First-principles data

We ran HSE06 hybrid DFT on a C substitutional on Si neighboring a Sn substitutional on Si in alpha-quartz SiO2 (in its lowest form at each charge) (remark: the supercell may bias an open shell's anisotropy; not checked against measurements) and found that its change in formation energy at a hydrostatic volume change of -1.5% (charge +1, Fermi level at the valence band top) is -5 meV, its change in formation energy at a hydrostatic volume change of +1.5% (charge +1, Fermi level at the valence band top) is 13 meV, its change in formation energy at -2% biaxial strain in the (001) plane (charge +1, Fermi level at the valence band top) is -60 meV, its change in formation energy at +2% biaxial strain in the (001) plane (charge +1, Fermi level at the valence band top) is 76 meV, its change in formation energy at -1% strain under uniaxial stress along [100] in the most favourable orientation (charge +1, Fermi level at the valence band top) is -86 meV and its change in formation energy at +1% strain under uniaxial stress along [100] in the most favourable orientation (charge +1, Fermi level at the valence band top) is -15 meV.

We ran B3LYP-D4/C-PCM on the first transition state in the aqueous oxidation of the Si-Si bond of SiF3-SiH3 (a cluster model of silicon) by peracetic acid with HF (3 further explicit waters, etchant at 1 mol/L, its parts already together, multistep oxidation; at this point: Si-O forms and 3 H transfers) and found that its Si-Si distance (bond to the leaving group) is 2.336 Å, its magnitude of the imaginary frequency is 380 cm-1, its Si-O distance (forming bond) is 2.119 Å and its angle between the forming bond and the bond to the leaving group is 85 degrees.

When CHCHCCHC adsorbed on the Ir (100) facet is calculated with r2SCAN+rVV10//rev-vdW-DF2 (remark: the same calculation in rev-vdW-DF2 missed its lab check), the formation energy (against CH4(g) and H2(g)) is 4.44 eV.

We ran RPBE//r2SCAN+rVV10 on the reaction N2H4(g) → NH2* + NH2* (dissociative adsorption; NH2 goes to the Al atom and NH2 to the N atom) at two top atoms that face each other across a trough (bare Al and bare N) on bare AlN (10-10) surface (1.23 nm² cell) (remark: not checked against measurements) and found that its adsorption energy before reaction (negative if bound) is -1.81 eV and its reaction energy (from the separated reactants to the product) is -1.43 eV.

We ran PBEsol ΔSCF on r2SCAN geometries on a substitutional Bi dopant neighboring a substitutional P dopant in diamond-cubic Ge (at the measured lattice, charge 0, atom: Ge with 1 P at 2.36 Å and 3 Ge at 2.45 to 2.47 Å, 2.4 Å from the defect) (remark: such values missed their lab check; one k-point can split like atoms by about 0.3 eV) and found that its core-level Ge 2p binding-energy shift (relative to the perfect crystal) is 0.11 eV.

We ran ωB97M-V//ωB97X-D3(BJ) on the gas-phase dissociative ionization e⁻ + Co(CO)2(NO)(py) → Co(CO)2(py)⁺ + NO + 2 e⁻ (py: pyridine) (remark: not checked against measurements; spin-contaminated) and found that its thermochemical threshold energy at 0 K is 7.15 eV.

We ran DD-PBE0 + transition-state theory with r2SCAN prefactors on interstitial H in amorphous In-Ga-Zn oxide (In:Ga:Zn = 1:1:4) (mean over sites) (remark: a learned potential made the glass; not checked against measurements) and found that its log10 of the lowest-barrier hop's rate per second (charge +1, the proton moves to another O, at 250 °C) is 7.4.

We ran PBEsol ΔSCF on r2SCAN+rVV10 geometries on a surface O atom (bonded to 3 Hf; 3.3 Å below the adsorbate-free surface's top heavy atom; one of 2 alike) beside intact adsorbed Zr(NMe2)4 on fluorinated monoclinic HfO2(-111), with 18.3 F per nm² (coverage 0.76 per nm²) (remark: its lab check passed, but had no case like this; the surface is metastable, as it has a lower form; a bond of the surface opens) and found that its core-level O 1s binding energy (from the vacuum level of the adsorbate-free surface, calibrated to one measured line) is 537.47 eV and its core-level O 1s binding-energy shift (relative to the substrate's own line) is -0.36 eV.

We ran r2SCAN+rVV10 on a single Ta adatom on bare RuAl(110) (remark: this method missed its lab check on metal adatoms; the slab's magnetism may be an artefact) and found that its adsorption energy from the free atom (negative if bound) is -7.543 eV.

When C on Al's site next to Y on Al's site in alpha-Al2O3 (space group R-3c) (charge -1, C1 symmetry, further mode above the host's phonon bands: the highest of 2, largest on an O with 2 Al and 1 Y as neighbours) is calculated with r2SCAN meta-GGA (remark: the structure may be metastable in r2SCAN), the harmonic wavenumber is 938 cm-1.

We ran HSE06 + one-dimensional multiphonon theory on a Si substitutional on Ga neighboring an In monovacancy in InGaZnO4 (space group P2/m) (with its cations ordered, on the In site with 6 O neighbours at a mean 2.19 Å, net spin 2 μB at charge +2 and 1 μB at charge +1) (remark: the same atoms are lower as another defect; from an extrapolated curve; other routes probably dominate; such values missed their lab check badly, and real capture can be far faster) and found that its direct multiphonon capture cross-section at 300 K (electron capture at charge +2) is 1e-18 cm², its direct multiphonon capture cross-section at 150 K (electron capture at charge +2) is 1e-19 cm², its direct multiphonon capture cross-section at 450 K (electron capture at charge +2) is 6e-18 cm², its direct multiphonon capture coefficient at 300 K (electron capture at charge +2) is 2.4e-11 cm³/s and its activation energy of the capture cross-section near 300 K (electron capture at charge +2) is 0.11 eV.

We ran HSE06+rVV10 on r2SCAN+rVV10 geometries on lone Cs atom on a free-standing 1H-MoS2 sheet, one layer thick, with Nb substituting for one Mo (remark: the same calculation in r2SCAN+rVV10 missed its lab check) and found that its binding energy (at its deepest site, against the free atom, positive if bound) is 4.12 eV, its energy relative to the free atom (at the transition state for passing through) is 10.74 eV, its energy relative to an adatom on the pristine sheet (at its deepest site) is -1.94 eV and its energy relative to an adatom on the pristine sheet (at the transition state for passing through) is 12.92 eV.

When Cr on Ag's site next to a vacancy of Ag in Ag (space group Fm-3m) (in the lowest form on its migration path) is calculated with RPBE, the local moment on the solute is 4.0 μB and the change in the total moment from the defect is 4.6 μB.

When the step SiF2CH3* → CH3* + SiF2* on the (131) surface of C54-TiSi2 (a < b < c) with Si/Ti termination is calculated with harmonic transition-state theory on rev-vdW-DF2 (remark: this method missed its lab check on barriers), the log10 of the forward rate constant in s⁻¹ (200 °C) is 5.8, the log10 of the forward rate constant in s⁻¹ (300 °C) is 7.1, the log10 of the forward rate constant in s⁻¹ (400 °C) is 8.0 and the log10 of the backward rate constant in s⁻¹ (300 °C, per site at unit coverages) is 9.1.

We ran PBE0-D3(BJ)/SMD//B3LYP-D4 on the hydrolysis of the Si-H bond of SiH(GeH3)(OH)-H (SiGe cluster model) in water (3 further explicit waters, in pure water, associative path) (remark: this method missed its lab check) and found that its Gibbs energy barrier at 25 °C (largest rise from the reactants or any minimum reached first) is 93.8 kJ/mol and its log10 of the Eyring rate per bond in s⁻¹ (25 °C, in pure water) is -3.6.

We ran HSE06 ΔSCF on r2SCAN geometries on a Zn atom (neighbours O at 1.89, 1.98, 1.99 and 2.09 Å; nearest metal Zn at 3.20 Å) in amorphous mixed oxide of indium, gallium and zinc in the atomic proportions 2:1:2 (defect-free, quenched sample 6) (remark: not checked against measurements; a learned potential made the glass) and found that its core-level Zn 2p binding-energy shift (relative to its element's mean in the defect-free film) is -0.13 eV.